Calculated properties

1. Mg2Mn2TeSe3 (Fmm2): WC (remark: not the ground state; doubtful: it includes the strain energy of another functional's geometry) enthalpy of mixing ΔH_mix from the P-4m2 end members MgMnTe2 and MgMnSe2 8.894 meV atom⁻¹
2. Mn2Mg2Te3Se (No. 42): CAM-B3LYP (remark: not the ground state; doubtful: it includes the strain energy of another functional's geometry) enthalpy of mixing ΔH_mix from the P-4m2 end members MgMnTe2 and MgMnSe2 10.45 meV atom⁻¹
3. MgMnTeSe (Pmm2): HSE06 (remark: doubtful: it includes the strain energy of another functional's geometry) enthalpy of mixing ΔH_mix from the P-4m2 end members MgMnTe2 and MgMnSe2 18.15 meV atom⁻¹